Simulation summary

When an O atom (bonded to 2 In and 1 Ga; 3.26 Å from the defect) at an O vacancy (charge 0; the missing O was bonded to 1 In, 1 Ga and 2 Zn; nearest metals In at 1.5 Å, Zn at 1.8 Å, Ga at 2.0 Å, Zn at 2.5 Å and Ga at 3.6 Å) in a-InGaZnO (In:Ga:Zn = 1:3:2) is calculated with HSE06 on r2SCAN geometries (remark: such values missed their lab check; a learned potential made the glass), the ¹⁷O NMR quadrupolar coupling parameter C_Q is 5.29 MHz.